Computed values

Within r²SCAN+rVV10+SOC, the (11-20) surface plane of ordered Ba0.5Ca0.5S (No. 194) (slab thickness = 4.2 Å) is found to have an ionization energy of 4.21 eV.